First-principles data

According to PBEsol at r2SCAN's lattice, a defect pair of the Zn self-interstitial and O-site N in O1 Zn1 (q = +1, point group C1) has a mean distance from N to 3 Zn neighbours (for the defect's N) of 1.956 Å.